Ni2AgIn (P-3m1, #164), Mg replacing In (Mg_In) (6-fold site), 1 out of 9
functional: PET-MAD-S 1.6 (machine-learned potential)
energy of substitution: 0.42 eV

BaCuGe3 (I4mm, #107), La replacing Ba (La_Ba), 1 out of 5
functional: r²SCAN
remark: doubtful
energy of substitution: -0.41 eV

Ba2CuGa3Al4 (C222, #21), Tl replacing Ga (Tl_Ga) (5-fold site), 1 out of 9
functional: r²SCAN
energy of substitution: 0.56 eV

La2MnRh3Sb4 (C222, #21), Pd replacing Rh (Pd_Rh) (5-fold site), 1 out of 9
functional: GGA-PBEsol
energy of substitution: 0.02 eV

SnHg3Se4 (I-42m), In substituting for Hg (site 2 of 2), 1 in 12
functional: PET-MAD-S 1.6 (machine-learned potential)
energy of substitution: -0.82 eV

Al3P2As (Cmc2_1, #36), Cd replacing Al (Cd_Al) (site 2 of 3), 1 out of 36
functional: r2SCAN+rVV10
remark: doubtful
energy of substitution: 2.01 eV

Pt5Ni3Si8 (Pm, #6), Co replacing Ni (Co_Ni) (site 1 of 3), 1 out of 6
functional: MACE-MPA-0 (machine-learned potential)
energy of substitution: -0.21 eV

YbAgBi (P6_3mc, #186), Pb replacing Bi (Pb_Bi), 1 out of 12
functional: r²SCAN
remark: doubtful
energy of substitution: 0.12 eV

RbGeFBr2 (P2_1/m, #11), Bi replacing Ge (Bi_Ge), 1 out of 6
functional: N12
remark: doubtful: it includes the strain energy of another functional's geometry
energy of substitution: 1.43 eV

Pd2AgSn (P4/mmm), Cd substituting for Pd (next to 8 Pd and 4 Sn), 1 in 16
functional: HSE
remark: doubtful: it includes the strain energy of another functional's geometry
energy of substitution: 0.47 eV

SrB4O7 (Pmn2_1, #31), Ge replacing B (Ge_B) (site 2 of 2), 1 out of 16
functional: PET-OMat-S (machine-learned potential)
remark: doubtful: the cell isn't fully relaxed
energy of substitution: 4.91 eV

Sc5Si3 (P6_3/mcm, #193), Zr replacing Sc (Zr_Sc) (8-fold site), 1 out of 30
functional: MS1
remark: doubtful: it includes the strain energy of another functional's geometry
energy of substitution: 0.13 eV

Au2Cu3Zn3 (Pmmm), Ni substituting for Cu (next to 4 Au, 4 Cu and 4 Zn), 1 in 12
functional: r²SCAN
energy of substitution: 0.10 eV

Nb3Au2 (I4/mmm), Sn substituting for Au, 1 in 10
functional: GGA-PBEsol
energy of substitution: 0.28 eV

Ni4AgIn (F-43m, #216), Au replacing Ni (Au_Ni), 1 out of 16
functional: r²SCAN
remark: not the ground state; doubtful
energy of substitution: 0.22 eV

TiPtS4 (P-3m1, #164), In replacing Ti (In_Ti), 1 out of 4
functional: PET-OMat-S (machine-learned potential)
remark: doubtful: it includes the strain energy of another functional's geometry
energy of substitution: 3.40 eV

ZrTiN (Pmmn, #59), P replacing N (P_N), 1 out of 8
functional: LDA
remark: doubtful: it includes the strain energy of another functional's geometry
energy of substitution: 3.31 eV

SrLu2O4 (Cmcm, #63), Ca replacing Sr (Ca_Sr), 1 out of 4
functional: GGA-PBEsol
energy of substitution: -0.15 eV

W (Im-3m), Li substituting for W, 1 in 32
functional: HSE
energy of substitution: 1.87 eV

BeCdSe2 (Pmn2_1, #31), Au replacing Be (Au_Be), 1 out of 8
functional: HSE
remark: doubtful: it includes the strain energy of another functional's geometry
energy of substitution: 2.83 eV

Ti3Se4 (P6_3/m, #176), Zr replacing Ti (Zr_Ti), 1 out of 12
functional: r²SCAN
energy of substitution: -0.31 eV

ReI3 (P2_1/m, #11), Cl replacing I (Cl_I) (site 3 of 6), 1 out of 18
functional: PET-MAD-S 1.6 (machine-learned potential)
remark: doubtful: it includes the strain energy of another functional's geometry
energy of substitution: -0.86 eV

In3Ga2P2As3 (Cm, #8), Se replacing P (Se_P) (next to 2 Ga and 2 In), 1 out of 6
functional: GGA-PBEsol
energy of substitution: 0.15 eV

Sc6Al2O (Fm-3m, #225), N replacing O (N_O), 1 out of 4
functional: SevenNet-l3i5 (machine-learned potential)
energy of substitution: 2.08 eV